DFT results

Within DFT (r2SCAN), cleavage along the (100) plane of cubic barium zirconium oxide (Pm-3m) (cubic perovskite, interplanar spacing 2.10 Å at the cleavage plane, asymmetric termination with Zr+O on one face and Ba+O on the other) is found to have a traction (at a rigid opening of 1.4 Å) of 8.36 GPa, a traction (at a rigid opening of 1.9 Å) of 4.42 GPa, a traction (at a rigid opening of 2.6 Å) of 1.69 GPa and a traction (at a rigid opening of 3.6 Å) of 0.40 GPa.